{"compound": "dissociative electron attachment to gas-phase AuCl(C2H4) yielding Cl⁻ and Au(C2H4)", "method": "CCSD(T)//ωB97X-D3(BJ)", "remark": "not checked against measurements", "thermochemical threshold E_th(0 K) [eV]": 0.92}
{"compound": "zinc blende AlN doped with 16.7% Sb on the cation sites", "system": "stress-free, Al40Sb8N48 SQS supercell, one configuration", "method": "r²SCAN+rVV10", "remark": "not checked against measurements", "total energy difference with respect to the wurtzite phase [meV per formula unit]": 11.8}
{"compound": "one Si adatom on pristine θ-TaN(0001) with Ta termination", "method": "r²SCAN+rVV10", "remark": "this method missed its lab check on barriers; the slab's magnetism may be an artefact", "minimum activation energy for surface diffusion by hopping [eV]": 0.316}
{"compound": "Ca in place of Pb at the 180° domain wall on (100) in tetragonal PbTiO3", "system": "with a and b clamped to SrTiO3, charge 0, defect at (0, 0, 0) of the non-polar parent's cell, one defect per 65 Å² of wall, wall moving held flat", "method": "LDA on r²SCAN+rVV10 geometries", "remark": "not checked against measurements; may not be converged with the cell's length", "domain-wall step barrier through the defect, easier direction [eV]": 0.341, "barrier to the wall stepping through the defect in the less favorable direction [eV]": 0.398, "overall migration barrier of the domain wall past the defect in the easier direction [eV]": 0.404, "highest overall energy barrier for domain-wall motion past the defect in the harder direction [eV]": 0.406, "activation energy for motion of an equal area of pristine domain wall [eV]": 0.360}
{"compound": "stack of α-In2Se3 (fourfold side up), α-In2Se3 (fourfold side down) and α-In2Se3 (fourfold side down) (bottom to top) in AcBbA BaAcB AbBcA stacking", "system": "anion positions in capital letters, lowest atomic plane first", "method": "optB86b-vdW", "remark": "not checked against measurements; rough, as the gap is nearly or fully closed", "areal binding energy per interlayer interface [meV/Å^2]": 19.28, "electrostatic potential difference (vacuum above minus vacuum below) [mV]": -586.2, "2D sheet polarization normal to the plane (positive toward the top) [pC/m]": -5.190}
{"compound": "vacuum-separated Hf0.5Zr0.5O2 (011) slab containing 3 cation planes and constructed from the nonpolar orthorhombic structure (space group Pbcn)", "system": "clean slab, Hf and Zr on alternating planes, indexed to a 4.9 × 5.7 × 5.2 Å bulk cell", "method": "HSE06 on r²SCAN+rVV10 geometries", "remark": "not checked against measurements", "E_rel of the parent crystal (reference: bulk monoclinic P21/c) [meV per cation]": 84.1}
{"compound": "a-InGaZnO (In:Ga:Zn = 2:1:1)", "system": "O atom (bonded to 1 Ga and 3 Zn; 2.89 Å from the defect) at an O vacancy (charge +2; the missing O was bonded to 2 Ga and 1 Zn; nearest metals Zn at 2.0 Å, Ga at 2.2 Å, Ga at 2.3 Å, Ga at 2.5 Å and Ga at 3.3 Å)", "method": "LAK on r²SCAN geometries", "remark": "such values missed their lab check; a learned potential made the glass", "C_Q(¹⁷O) [MHz]": -2.64}
{"compound": "fluorinated β-Ga2O3(010) with 11.6×10¹⁴ F/cm²", "system": "reaction Ga* + 3 F* + 2 C2H6(g) → Ga vacancy + GaF(C2H5)2(g) + 2 HF(g) at a top Ga atom (originally bonded to 3 F and 2 O), 1.37 nm² slab cell", "method": "RPBE//r²SCAN+rVV10", "remark": "r2SCAN+rVV10 missed its lab check on which materials etch; the surface is metastable, as it has a lower form", "ΔE_rxn per atom removed (overall reaction) [eV]": 3.90}
{"compound": "the reaction AlH3F* → AlH2F* + H* on W(110)", "method": "r²SCAN+rVV10//rev-vdW-DF2", "remark": "this method puts whole depositions too far uphill", "Δ_rE for separately adsorbed species [eV]": -0.28}
{"compound": "hydroxylated low-quartz SiO2(0001) with 9.7 geminal Si-OH per nm²", "system": "etch step (*O)2Si(OH)2 + HF(g) + H2O(g) → (*O)SiF(OH)2 + *OH + H2O(g) (HF breaking the Si-O back bond, with H2O as the proton's relay), 1.44 nm² slab cell", "method": "RPBE//r²SCAN+rVV10", "remark": "not checked against measurements; a better way to the gas may need less", "energy change on desorption of the gaseous product [eV]": 0.16}
{"compound": "cristobalite-like germanium diselenide", "space_group": "#122", "system": "Cl replacing Se (ClSe), optimal growth conditions for doping, Cl at -1.43 eV and Se at -0.42 eV on a chemical-potential scale where the pure elements are 0", "method": "r²SCAN+rVV10 with HSE06 band edges", "remark": "not checked against measurements", "formation energy E_f of the defect with charge +1 for a Fermi level at the top of the valence band [eV]": -0.13, "formation energy E_f of the defect with charge 0 for a Fermi level at the top of the valence band [eV]": 1.12, "formation energy E_f of the defect with charge -1 for a Fermi level at the top of the valence band [eV]": 2.46, "formation energy for E_F in the middle of the band gap [eV]": 1.05}
{"compound": "monoclinic hafnium oxide", "system": "P replacing O (PO), O site, CN = 3 (Hf), d_avg = 2.08 Å, M = 1 μB (q = +2), 0 μB (q = +1), metastable at q = +1", "method": "r2SCAN meta-GGA", "remark": "it has rearranged away from the named sites; one charge is never the lowest (negative U); the host also self-traps holes; such energies were too low in their lab check", "vertical photoluminescence energy for hole capture at charge +1 [eV]": 1.03, "E_opt (vertical), hole photoionization to the valence band from charge +2 [eV]": 2.87}
{"compound": "decomposition of adsorbed CCHCHCC to adsorbed CHCC and adsorbed CHC on the Mo(110) surface", "method": "rev-vdW-DF2", "TS bond distance of the cleaving C–C bond [Å]": 1.90, "absolute value of the transition-state imaginary frequency, frozen slab [cm^-1]": 210, "Bader charge on the adsorbate in the transition state (net) [e]": -2.72, "zero-point energy correction to the forward activation energy [eV]": -0.12}
{"compound": "clean Ir(111) surface", "system": "Si atom (in Br2Si; bonded to 2 Br, and to 2 Ir of the surface) of reacted SiBr4 (split into Br2Si (on Ir) and 2 × Br (on Ir)), surface concentration Γ = 0.98 nm⁻²", "method": "RPBE ΔSCF on r²SCAN+rVV10 geometries", "remark": "not checked against measurements; other products may be lower", "XPS chemical shift of Si 2p3/2 vs. Si bonded to 4 Br in SiBr4(g) (adsorbate-free surface work function added) [eV]": -3.73}
{"compound": "reduced-density amorphous InGaZnO4 (ρ = 5.24 g cm⁻³)", "system": "O atom (bonded to 1 In, 1 Ga and 1 Zn; 3.37 Å from the defect) at an O vacancy (charge +2; the missing O was bonded to 1 In, 1 Ga and 1 Zn; nearest metals Ga at 2.1 Å, In at 2.4 Å, Zn at 2.4 Å, Zn at 2.8 Å and In at 3.2 Å)", "method": "r2SCAN meta-GGA", "remark": "not checked against measurements; a learned potential made the glass; without the cell's charged background, about 0.2 eV higher per unit of positive charge; with the core hole its sign may differ", "O 1s BE shift (initial state only) vs. mean O BE of the defect-free film [eV]": 0.18, "change in the atom's initial-state O 1s binding energy on introducing the defect [eV]": 0.51}
{"compound": "BaNi12B6", "space_group": "R-3m", "system": "r2SCAN structure", "method": "LAK", "ρ₀λ product along a (constant mean free path approximation) [×10⁻¹⁶ Ω m²]": 14.6, "c-axis ρ₀λ figure of merit in the constant-mean-free-path approximation [×10⁻¹⁶ Ω m²]": 18.8, "resistivity scaling figure of merit ρλ (constant-λ approximation, from orientation-averaged σ) [×10⁻¹⁶ Ω m²]": 15.8}
{"compound": "a-InGaZnO (In:Ga:Zn = 1:3:2)", "system": "O atom (bonded to 1 In, 1 Ga and 1 Zn; 2.75 Å from the defect) at interstitial H (charge -1; as a hydroxyl; nearest metals Zn at 2.2 Å, Ga at 2.5 Å, Ga at 2.7 Å, In at 2.8 Å and Ga at 3.0 Å)", "method": "LAK on r²SCAN geometries", "remark": "such values missed their lab check; a learned potential made the glass; it may ionize in a larger cell; metals trap two of the electrons, and in HSE06 such forms are almost never as stable as charge +1; includes a lasting rearrangement of the glass", "C_Q(¹⁷O) [MHz]": 4.52}
{"compound": "a-InGaZnO (In:Ga:Zn = 1:3:6)", "system": "O atom (neighbours Ga at 1.85 Å (which has 4 O), Zn at 2.01 Å (4 O), Zn at 2.04 Å (3 O), Zn at 2.29 Å (4 O); 3.11 Å from the defect) at an O vacancy (charge 0; the missing O was bonded to 1 In and 2 Zn; nearest metals Zn at 1.6 Å, Zn at 1.7 Å, In at 1.9 Å, Zn at 3.0 Å and Zn at 3.0 Å)", "method": "HSE06 on r²SCAN geometries", "remark": "such values missed their lab check; a learned potential made the glass", "C_Q(¹⁷O) [MHz]": 3.21, "asymmetry parameter of the nuclear quadrupole interaction": 0.76}
{"compound": "4-layer stack of H-MoTe2 in AbA CaC AcA CaC stacking", "system": "anion positions in capital letters, lowest atomic plane first", "method": "r²SCAN+rVV10", "interlayer spacing between layers 1 and 2 from the bottom (nearest atomic planes) [Å]": 3.570, "interlayer spacing between layers 2 and 3 from the bottom (nearest atomic planes) [Å]": 3.526, "interlayer spacing between layers 3 and 4 from the bottom (nearest atomic planes) [Å]": 3.530}
{"compound": "NF3/TiN(100), clean surface", "system": "non-dissociative adsorption, θ = 0.86 nm⁻²", "method": "r²SCAN+rVV10", "remark": "this method missed its lab check; the program warned about an electronic state; at best metastable, as a reacted form is lower in r2SCAN+rVV10", "adsorption energy, negative when adsorption is favourable [eV]": -0.51}
{"compound": "Rh(CH3)(PF3)2 + H → Rh(PF3)2 + CH4 reaction with all species adsorbed on Al/Rh-terminated RhAl(110)", "method": "rev-vdW-DF2", "remark": "this method missed its lab check", "ΔE‡ from the separately adsorbed reactants [eV]": 0.46}
{"compound": "TaCl5/NiAl(110), clean surface", "system": "non-dissociative adsorption, θ = 1.08 nm⁻²", "method": "rev-vdW-DF2", "remark": "the same calculation in r2SCAN+rVV10 missed its lab check", "adsorption energy, negative when adsorption is favourable [eV]": -1.60}
{"compound": "Zn and Sn co-doped wurtzite GaN (16.7% and 16.7% of cation sites, respectively)", "system": "stress-free, Ga32Zn8Sn8N48 SQS supercell, one configuration", "method": "HSE06 hybrid DFT", "remark": "not checked against measurements", "squared thickness-mode coupling factor k_t² [%]": 2.2}
{"compound": "gaseous CHI", "system": "name: iodomethylene", "method": "ωB97M-V//ωB97X-D3(BJ)", "remark": "a ground state's spin is unsure", "cation relaxation energy (E_relaxed − E_neutral geometry) [eV]": -0.54, "anion relaxation energy (E_relaxed − E_neutral geometry) [eV]": -0.23}